Na$_{2}$SrThF$_{8}$ [I-4m2] | r2SCAN+SOC | VB spin splitting 0.00 meV | conduction band spin-splitting energy 0.00 meV